Computed values

## ordered Sn$_{0.5}$Ge$_{0.5}$Te(11$\bar{2}$0) surface [R3m, rhombohedral], 8.6 Å film
SevenNet-l3i5 (machine-learned potential) results
γ$_{surf}$: 0.21 J/m2

## Mg4ZnO5 [C2/m], (100) surface, 17.2 Å film
DFT-PBE results
remark: doubtful: it includes the strain energy of another functional's geometry
γ$_{surf}$: 3.25 J/m2

## Pt-Cu-Al compound PtCuAl$_{2}$ [P2$_{1}$, monoclinic], (001) face, 14.5 Å film
DFT-PBEsol results
γ$_{surf}$: 1.38 J/m2

## ordered In$_{0.5}$Al$_{0.5}$N(110) surface [I$\bar{4}$2d, tetragonal], 8.3 Å film
DFT-PBEsol results
γ$_{surf}$: 1.93 J/m2